AgFrS (Cmcm, No. 63), (010)-oriented surface, thickness t = 13.7 Å
functional: r²SCAN
surface energy σ: 0.27 J/m2

Hf3Mg3Zr (P6_3/m, No. 176), (0001)-oriented surface, thickness t = 12.3 Å
functional: r2SCAN+SOC
work function Φ: 4.08 eV

AsCu3Te4 (I-42m, No. 121), Ge_As, sublattice concentration 1/4
functional: HSE
density of states within about 0.4 eV of the Fermi energy: 0.210 states/eV per atom

Ti2Nb3CN4 (P-6m2), neutral N-on-C antisite, 40-atom cell, from the pure elements
functional: PET-OMat-S (machine-learned potential)
energy of formation: -2.50 eV

NiAs-type CuSn, Sc_Sn, sublattice concentration 1/16
functional: PET-OMat-S (machine-learned potential)
substitutional energy: -0.62 eV

NbO6ScSr2 (C2/m, No. 12), F_O (5-fold site), sublattice concentration 1/24
functional: r²SCAN
unit cell dimension a: 9.883 Å
length of lattice vector b: 5.701 Å
unit cell dimension c: 5.732 Å
average bond length at the dopant site (2 nearest neighbors): 2.190 Å
per-atom volume change ΔV/V0: 0.585 %

Cd3In2GeO8 (Cm)
functional: HSE
calculated widest DOS gap near the Fermi level EF: 1.805 eV
calculated HOMO-LUMO gap: 1.805 eV

HfS2Se2Sn (P3m1, No. 156), Br_Se (site 2 of 4), sublattice concentration 1/16
functional: r2SCAN+D3(BJ)
substitutional energy: -0.33 eV

LiCdInSe3 (Cm), (010) surface, 8.4 Å film
functional: HSE
mean distance to the closest neighbouring atom: 2.540 Å
film thickness t from the outermost nuclear positions: 6.909 Å
shortest nearest-neighbor distance: 2.502 Å

Ba2Ga3Mg6 (P31m, No. 157), Si_Ga, sublattice concentration 1/9
functional: GGA-PBEsol
substitutional energy: -0.24 eV

2H-AlCuO2 (P6_3/mmc, No. 194), Sb_Cu, sublattice concentration 1/8
functional: HSE
remark: doubtful
calculated widest DOS gap near the Fermi level EF: 1.142 eV
net spin magnetization integrated over the cell: 0.500 μ_B
highest spin moment of any atom: 0.161 μ_B

FeHf4 (I4/m, No. 87), (100)-oriented surface, thickness t = 11.5 Å
functional: GGA-PBEsol
net magnetization: 0.00 μ_B/atom